Compound, Space group, Method, ρλ along the worst axis [×10⁻¹⁶ Ω m²]
Rh5ZnAl4, "P4/mmm, no. 123", r2SCAN meta-GGA, 25.9